According to r²SCAN, Ni₂AuGa [P4/mmm, tetragonal] has an E_f of -0.19 eV per atom. According to rev-vdW-DF2, HfNH [F4̄3m, cubic] (remark: without LO-TO splitting) has a highest optical phonon frequency at Γ of 1202 1/cm. At the HISS level, Ba2InO3F [P4/nmm] (remark: without LO-TO splitting) shows a highest optical phonon frequency at Γ of 602 1/cm. According to r2SCAN+D3(BJ), LiTaIrAl [F4̄3m, cubic] has an electron effective mass m* of 0.33 m_0. According to LDA, CaNiC₂ [Amm2, orthorhombic] has a bulk modulus B of 134 GPa. According to PBEsol, YVB4 [P6/mmm] has a bulk modulus B of 224 GPa. According to PBEsol, rutile GeO2 [P42/mnm] (+2.4% uniaxial strain along [110]) has a strain energy per atom of 6.267 meV atom⁻¹ and a uniaxial stress (+ tensile, − compressive) of 8.921 GPa. At the PET-OMAD-S (machine-learned potential) level, SrPdAg₄ [P6̄m2, hexagonal] (-3% (101̄0) biaxial strain) shows a minimum optical phonon frequency ω_min at the Γ point (imaginary modes negative) of 49.63 1/cm. At the PBEsol level, Ge₅Sb₃ [Pm3̄m, cubic] shows a mean density of states in a window of roughly ±0.4 eV centred on EF of 0.487 states/eV per atom and a frequency of the highest optical mode at Γ in the computed cell of 159.1 1/cm. According to rev-vdW-DF2, Cd₆S₅Se [R3m, rhombohedral] has a calculated Eg of 0.62 eV. According to PBEsol, MgSnO3 [Cmcm] has a mean atomic volume of 10.9 A^3/atom. According to HSE06, HfV₂O₄ [Imma, orthorhombic] has a minimum optical phonon frequency ω_min at the Γ point (imaginary modes negative) of 51.59 1/cm. According to LDA, Ba3In2As4 [C2/m] has a mean atomic volume of 29.7 A^3/atom. At the r²SCAN level, ScRu3C [Pm-3m] shows a mean density of states in a window of roughly ±0.2 eV centred on EF of 0.578 states/eV per atom, a ħω_p (directional average) of 4.370 eV and a direction-averaged resistivity scaling figure of merit (ρ0λ) of 13.09 10⁻¹⁶ Ω m². At the vdW-DF2 level, Cs₂RbInF₄ [P2/m, monoclinic] shows a VRH shear modulus G of 10.90 GPa, an isotropic Young's modulus in the Voigt–Reuss–Hill (VRH) scheme of 28.91 GPa, a Voigt-Reuss-Hill Poisson ratio ν_VRH of 0.326, an aggregate compressional wave velocity VP of 3.123 km/s and a transverse acoustic velocity vT in polycrystalline form of 1.586 km/s. According to PBEsol+DMFT, Rh₃AsP [I2₁2₁2₁, orthorhombic] (+2.4% biaxial strain in (100), no Poisson relaxation) has a largest paramagnetic-state d-shell local moment at long times of 0.075 μB, an instantaneous d-shell moment (maximum over sites) of 1.193 μB and a quasiparticle mass enhancement factor m*/mb of 1.120.